CaAgTlIn (Pnma, No. 62) by r²SCAN → mean atomic volume 24.8 Å3/atom
LaBiS (111) (P4/nmm, No. 129) by r²SCAN → adsorption energy of intact CO2 (r²SCAN) -0.50 eV
NiV2MoO9 (C2/m, No. 12) by r2SCAN+U+rVV10 → shear modulus G 47 GPa, Young's modulus 115 GPa
CsLiO (001) (P4/nmm, No. 129) by r2SCAN+rVV10 → semilocal ionisation potential IP = E_vac − EV 1.44 eV, semilocal EA -1.17 eV
TaW2As (P4/nmm, No. 129) by r²SCAN → bulk modulus B0 151 GPa
Ta4SbSe2 (I4/mmm) by r2SCAN+D4 → mean atomic volume 19.6 Å3/atom
CrCo2 (P63/mmc, No. 194) by r²SCAN → calculated band gap 0.00 eV
Ag3TiTaS6 (P3) by HSE06 → calculated band gap 1.66 eV
V8Ru4Pd3 (I4/mmm, No. 139) by r²SCAN → calculated density 9.02 g/cm^3, cohesive energy Ec 5.26 eV atom⁻¹, density of states at the Fermi level 0.729 per eV per atom
W2Be3Si (10-14) (R-3m, No. 166) by r²SCAN → surface energy 2.61 J m-2
NaNdCoSi (P4/nmm, No. 129) by r2SCAN+rVV10 (remark: 4f moments left out) → maximum on-site magnetic moment 0.68 μB, μ_0M_s 0.00 T, magnitude of the spin polarisation of the Fermi-level density of states 0.00 %, energy gain of the FM state over the most stable alternative spin configuration -17 meV per magnetic atom
RhPtGe (F-43m) by r²SCAN → total magnetic moment per atom 0.00 Bohr magnetons per atom